Simulation summary

formula	space group	system	functional	remark	surface energy per unit area [J m⁻²]	expt.
CaPb (110) surface	P4/mmm	film 5.0 angstroms in thickness	r2SCAN	-	0.5	-
BaMg2AgZn (100) surface	I4mm	film 4.6 angstroms in thickness	r2SCAN	-	0.7	-
RuNiCu2 (11-20) surface	R3m	film 6.4 angstroms in thickness	HSE03	doubtful: it includes the strain energy of another functional's geometry	1.6	-
TaAu5 (110) surface	P4/mmm	film 8.2 angstroms in thickness	r2SCAN	-	1.4	-
HfTi5In6 (001) surface	Immm	film 12.6 angstroms in thickness	HSE06	doubtful: it includes the strain energy of another functional's geometry	1.5	-
Pt2NiCu3 (001) surface	I4_1/amd	film 11.0 angstroms in thickness	EAM (force field)	-	2.6	-
YSc2Te4 (001) surface	C2/m	film 19.2 angstroms in thickness	HSE06	doubtful: it includes the strain energy of another functional's geometry	0.9	-
BaTiO3	C2/m	(001) surface, 18.1 Å film	HSE06	-	0.6	-
PdCu2Sn4 (10-11) surface	R-3m	film 7.3 angstroms in thickness	PBEsol	-	0.8	-
ScHfZn2 (110) surface	Fm-3m	film 6.9 angstroms in thickness	LDA	doubtful: it includes the strain energy of another functional's geometry	2.0	-
ZnHfN2	R-3m	(11-20) surface, 6.6 Å film	vdW-DF3-opt1	doubtful: it includes the strain energy of another functional's geometry	1.4	-
ScNi2B2C (100) surface	I4/mmm	film 10.0 angstroms in thickness	LDA	doubtful: it includes the strain energy of another functional's geometry	2.7	-
InAl5 (110) surface	P4/mmm	film 10.4 angstroms in thickness	PBEsol	-	0.8	-
Rb4SSe	R-3m	(11-20) surface, 5.5 Å film	PBEsol+D3	doubtful: it includes the strain energy of another functional's geometry	0.4	-
RbHS	P21/m	(010) surface, 5.0 Å film	r2SCAN	-	0.2	-
GeS (11-20) surface	R3m	film 7.5 angstroms in thickness	LDA	doubtful: it includes the strain energy of another functional's geometry	0.5	-
ordered Mg0.25Cd0.75Se0.25Te0.75 (11-20) surface	P3m1	film 4.5 angstroms in thickness	r2SCAN	-	0.2	-
Be2Y2SiO7 (100) surface	P-42_1m	film 3.6 angstroms in thickness	HSE06	-	1.3	-
Rh2Co4Pt	R3m	(11-20) surface, 5.2 Å film	PBEsol	-	2.5	-
BaZnAl2 (11-20) surface	R-3m	film 4.3 angstroms in thickness	r2SCAN+D3(BJ)-ATM	-	0.8	-
BaB6	Pm-3m	(110) surface, 9.0 Å film	r2SCAN	-	2.8	-
Sr3ZnIn (001) surface	Cmcm	film 5.6 angstroms in thickness	r2SCAN	-	0.5	-
MgInBi (001) surface	Pnma	film 12.8 angstroms in thickness	r2SCAN	-	0.5	-
ordered In0.6Ga0.4As0.4Sb0.6 (11-20) surface	R3m	film 8.8 angstroms in thickness	LDA	doubtful: it includes the strain energy of another functional's geometry	0.6	-
MgNb2Rh3 (110) surface	P4/mmm	film 6.2 angstroms in thickness	BEEF-vdW	doubtful: it includes the strain energy of another functional's geometry	2.0	-
Zr2Ir6B (111) surface	Fm-3m	film 4.6 angstroms in thickness	r2SCAN+SOC	doubtful: it includes the strain energy of another functional's geometry	2.5	-
ZnSe (010) surface	Pmmn	film 12.3 angstroms in thickness	PET-OMAD-S (machine-learned potential)	-	0.2	ZnSe (F-43m): surface energy 0.6 J/m² ((110) face, fracture energy, fracture experiments)
VMo6	R-3m	(10-11) surface, 11.2 Å film	MS-PBEl	doubtful: it includes the strain energy of another functional's geometry	3.3	-
Ag2PdSn (11-20) surface	P-6m2	film 9.0 angstroms in thickness	PET-OMAD-S (machine-learned potential)	-	0.6	-
SrMgZn2Ge2 (11-20) surface	P-3m1	film 8.6 angstroms in thickness	LDA	doubtful: it includes the strain energy of another functional's geometry	0.9	-
Zr4NbN4 (100) surface	I4/m	film 10.6 angstroms in thickness	r2SCAN	-	2.2	-
SrNi2Si (100) surface	Pmmn	film 6.0 angstroms in thickness	r2SCAN+rVV10	-	1.5	-